Computed values

crystal; symmetry; system; theory; AMSET-calculated p-type mobility at 900 K along the axis with the second-highest mobility [cm²/Vs]; relative contribution of polar optical phonons to hole scattering in the pure crystal at 900 K [%]; inverse hole lifetime due to polar phonons in the impurity-free crystal at 900 K [per ps]; hole drift mobility μ computed using AMSET at a carrier density of 10¹⁹ cm⁻³ and 900 K [cm²/Vs]; electrical conductivity σ computed with AMSET for 10¹⁹ cm⁻³ hole doping at 900 K [S/cm]; AMSET best-axis power factor S²σ at optimal hole doping at 900 K [μW/(cm K²)]
La3Cu3BiSb3; R3c; temperature: 900, carriers: holes, doping: 19; DFT (r2SCAN); 29; 94; 47.6; 30; 350; 62.5
La3AlPo6; Cmc21; temperature: 900, carriers: holes, doping: 19; DFT (r2SCAN); 5; 95; 254.5; 6; 10; 7.3
AlLa3Te6; #36; temperature: 900, carriers: holes, doping: 19; DFT (r2SCAN); 1; 95; 453.4; 1; 2; 3.0